First-principles data

- Cs4Ag2VPS8 (space group P-1): derived from DFT (r2SCAN) band gap of the r2SCAN starting point for G0W0 1.73 eV
- CsTaS4 (space group P21): derived from DFT (r2SCAN) band gap of the r2SCAN starting point for G0W0 1.61 eV
- LiFeSi2O6 (space group C2), start: r²SCAN: DFT (r2SCAN) band gap of the r2SCAN starting point for G0W0 2.61 eV
- Ni3MnO6 (space group R3), start: r²SCAN: DFT (r2SCAN) band gap of the r2SCAN starting point for G0W0 0.97 eV
- Na2Se2O7 (space group Fdd2): derived from DFT (r2SCAN) band gap of the r2SCAN starting point for G0W0 4.11 eV
- Rb3Al2(NO2)F10 (space group Pmm2): derived from DFT (r2SCAN) band gap of the r2SCAN starting point for G0W0 2.03 eV
- CaCN2 (space group R-3m): derived from DFT (r2SCAN) band gap of the r2SCAN starting point for G0W0 3.99 eV
- K5TiVOF12 (space group Cm): derived from DFT (r2SCAN) band gap of the r2SCAN starting point for G0W0 1.78 eV
- BaS3O9 (space group P2/c): derived from DFT (r2SCAN) band gap of the r2SCAN starting point for G0W0 3.22 eV
- VAs2O6 (space group P-31m), start: r²SCAN: DFT (r2SCAN) band gap of the r2SCAN starting point for G0W0 0.71 eV
- PtS (space group I4/mmm): derived from DFT (r2SCAN) band gap of the r2SCAN starting point for G0W0 0.31 eV
- WO3 (space group P6mm): derived from DFT (r2SCAN) band gap of the r2SCAN starting point for G0W0 2.72 eV
- Y2PtGeRu2O12 (space group P312), start: r²SCAN: DFT (r2SCAN) band gap of the r2SCAN starting point for G0W0 0.89 eV
- K2Hg2O2(O2) (space group Cmmm): derived from DFT (r2SCAN) band gap of the r2SCAN starting point for G0W0 0.43 eV
- CsSc3In3(NO2)F20 (space group P-1), start: r²SCAN: derived from DFT (r2SCAN) band gap of the r2SCAN starting point for G0W0 3.80 eV
- BiNiO3 (space group P-1), start: r²SCAN: DFT (r2SCAN) band gap of the r2SCAN starting point for G0W0 0.61 eV
- szomolnokite (FeSO4·H2O) (space group C2/c), start: r²SCAN: DFT (r2SCAN) band gap of the r2SCAN starting point for G0W0 1.40 eV
- Cs2TlInS4 (space group C2): derived from DFT (r2SCAN) band gap of the r2SCAN starting point for G0W0 2.41 eV
- Rb6As2TeSe3S4 (space group P21/m), start: r²SCAN: derived from DFT (r2SCAN) band gap of the r2SCAN starting point for G0W0 1.99 eV
- FeMoO4 (space group P2/c), start: r²SCAN: DFT (r2SCAN) band gap of the r2SCAN starting point for G0W0 0.11 eV
- Co3O4 (space group Fd-3m), start: r²SCAN: DFT (r2SCAN) band gap of the r2SCAN starting point for G0W0 1.31 eV
- CuSiO3 (space group Pmma), start: r²SCAN: DFT (r2SCAN) band gap of the r2SCAN starting point for G0W0 1.65 eV
- (NH4)3NaLiAl7SnF30 (space group P1), start: r²SCAN: derived from DFT (r2SCAN) band gap of the r2SCAN starting point for G0W0 5.67 eV
- ZnGe2(NH3)2(CH3)2SeS3 (space group P1): derived from DFT (r2SCAN) band gap of the r2SCAN starting point for G0W0 2.43 eV